First-principles data

amorphous SiO2 with 4.1 OH per nm², C atom (in a molecule with no bond to the surface; bonded to H, 2 C and Ru; one of 10 alike) of intact adsorbed RuCp2, coverage 0.69 per nm² by r2SCAN ΔSCF on r2SCAN+rVV10 geometries (remark: not checked against measurements; one small patch, and a learned potential made the glass; the surface is metastable, as it has a lower form) => core-level C 1s binding-energy shift (relative to C bonded to H, 2 C and Ru in gaseous RuCp2) 0.20 eV, initial-state part of the C 1s shift (relative to C bonded to H, 2 C and Ru in gaseous RuCp2) 0.79 eV, final-state (screening) part of the C 1s shift (relative to C bonded to H, 2 C and Ru in gaseous RuCp2) -0.59 eV